Computed values

With r²SCAN, we obtain for YScAl2N4 in C2/m (+4.5% (001) biaxial strain, out-of-plane dimension fixed) an E_strain of 62.42 meV per atom and a mean in-plane normal stress in the tension-positive convention of 18.87 GPa.